r2SCAN and HSE06 gives F₆LiOs [R3̄] a strongest IR peak position of 610 cm^-1, an IR intensity of the most intense mode of 838 km/mol, a summed IR intensity ΣI_IR of 2436 km/mol and a highest polar LO phonon frequency of 700 cm^-1.

DFT-r2SCAN predicts that low-temperature monoclinic bismuth(III) phosphate has a strongest IR peak position of 1058 cm^-1, an IR intensity of the most intense mode of 1057 km/mol, a summed IR intensity ΣI_IR of 6044 km/mol and a highest polar LO phonon frequency of 1155 cm^-1.

DFT-r2SCAN predicts that InAlO3 [Pnma] has a strongest IR peak position of 487 cm^-1, an IR intensity of the most intense mode of 539 km/mol, a summed IR intensity ΣI_IR of 3950 km/mol and a highest polar LO phonon frequency of 759 cm^-1.

r2SCAN+rVV10 and r2SCAN gives Ba₄P₄Ti [P4̄3n] a strongest IR peak position of 136 cm^-1, an IR intensity of the most intense mode of 2233 km/mol, a summed IR intensity ΣI_IR of 5557 km/mol and a highest polar LO phonon frequency of 395 cm^-1.

DFT-r2SCAN predicts that sodium rhodanide (NaSCN) [Pnma] has a strongest IR peak position of 2112 cm^-1, an IR intensity of the most intense mode of 521 km/mol, a summed IR intensity ΣI_IR of 1112 km/mol and a highest polar LO phonon frequency of 2139 cm^-1.

DFT-r2SCAN gives Ti3Ni4Bi4 [I-42m] a strongest IR peak position of 233 cm^-1, an IR intensity of the most intense mode of 1240 km/mol, a summed IR intensity ΣI_IR of 3876 km/mol and a highest polar LO phonon frequency of 272 cm^-1.

DFT-r2SCAN gives AlMgO₅P [P2₁/c] a strongest IR peak position of 1107 cm^-1, an IR intensity of the most intense mode of 797 km/mol, a summed IR intensity ΣI_IR of 5227 km/mol and a highest polar LO phonon frequency of 1221 cm^-1.

r2SCAN+U and HSE06 predicts that CoF₆MgNi [P3̄1c] has a strongest IR peak position of 409 cm^-1, an IR intensity of the most intense mode of 986 km/mol, a summed IR intensity ΣI_IR of 2154 km/mol and a highest polar LO phonon frequency of 574 cm^-1.